Computed values

The (100) surface of YZr4N4 in I4/m (ending in half a plane of Y over ZrN) was studied in r²SCAN, where its E_surf equals 1.86 J m⁻².

Within r²SCAN, the (100) facet of θ-CuGa2 (terminated by a half-occupied layer of Ga over Cu) is found to have an E_surf of 0.96 J m⁻².

Within r²SCAN, the (110) facet of Pd4Ge in Cmmm, No. 65 (terminated by Pd over Pd and Ge) is found to have an E_surf of 1.33 J m⁻².

The (20-1) facet of Ba2Pd(PO4)2 in C2/m, No. 12 (terminated by Ba over O) was studied in r²SCAN, where its E_surf equals 0.57 J m⁻².

The (100) facet of BaGa2Sb2 in Pnma, No. 62 (terminated by Ga over Ba) was studied in r2SCAN+rVV10, where its E_surf equals 0.57 J m⁻².

Within r²SCAN, the (100) facet of cubic Laves phase TiCr2 (terminated by a half-occupied layer of Cr over Ti) is found to have an E_surf of 3.26 J m⁻².

The (11-20) facet of ordered Ga0.5Al0.5Sb in R3m, No. 160 (terminated by GaAlSb2 over GaAlSb2) was studied in r2SCAN+rVV10, where its E_surf equals 0.73 J m⁻².

The (131) facet of NiPt5 in Cmmm, No. 65 (terminated by NiPt5 over NiPt5) was studied in r²SCAN, where its E_surf equals 1.72 J m⁻².

The (110) facet of Ba6Fe8S15 in I4/m, No. 87 (terminated by a half-occupied layer of Ba2S over S) was studied in r²SCAN, where its E_surf equals 0.54 J m⁻².

The (112) facet of Ba8Hf3Sb4O24 in I4/mmm, No. 139 (terminated by a half-occupied layer of Sb over Ba4O12) was studied in r²SCAN, where its E_surf equals 1.54 J m⁻².

The (001) surface of Mg3Pd4Ga in I4/mmm (ending in half a plane of Mg over 2 Pd) was studied in r²SCAN, where its E_surf equals 1.48 J m⁻².

The (001) surface of Sr2PtIn2 in C2/m (ending in In over Sr) was studied in r²SCAN, where its E_surf equals 0.67 J m⁻².